According to an optimally tuned hybrid (PBE-based, with a spin-orbit correction), rubidium hexafluorotantalate (Fm3̄m, no. 225) has a computed difference between the minimum direct gap and the fundamental gap with the optimally tuned hybrid functional of 0.00 eV. According to an optimally tuned hybrid (PBE-based, with a spin-orbit correction), ZrICl (C2/m, no. 12) has a computed difference between the minimum direct gap and the fundamental gap with the optimally tuned hybrid functional of 0.00 eV. At the an optimally tuned hybrid (PBE-based, with a spin-orbit correction) level, Tl₃OI (P6₃/mmc, no. 194) shows a computed difference between the minimum direct gap and the fundamental gap with the optimally tuned hybrid functional of 0.00 eV. At the an optimally tuned hybrid (PBE-based, with a spin-orbit correction) level, La₂HfN₂Se₂ (I4/mmm, no. 139) shows a computed difference between the minimum direct gap and the fundamental gap with the optimally tuned hybrid functional of 0.00 eV. According to an optimally tuned hybrid (PBE-based), sodium orthovanadate (Pmn2₁, no. 31) has a computed difference between the minimum direct gap and the fundamental gap with the optimally tuned hybrid functional of 0.07 eV, a SR exact-exchange weight from optimal tuning of 25.4 % and a Wannier spread Ω of the orbital used for tuning of 1.02 Å². According to an optimally tuned hybrid (PBE-based, with a spin-orbit correction), sodium hydrogen selenide (Cc, no. 9) has a computed difference between the minimum direct gap and the fundamental gap with the optimally tuned hybrid functional of 0.00 eV. According to an optimally tuned hybrid (PBE-based), calcium tetraborate (Pnma, no. 62) has a computed difference between the minimum direct gap and the fundamental gap with the optimally tuned hybrid functional of 0.28 eV, a SR exact-exchange weight from optimal tuning of 36.0 % and a Wannier spread Ω of the orbital used for tuning of 0.82 Å². At the an optimally tuned hybrid (PBE-based, with a spin-orbit correction) level, bismuth oxyselenide (I4/mmm, no. 139) shows a computed difference between the minimum direct gap and the fundamental gap with the optimally tuned hybrid functional of 0.90 eV.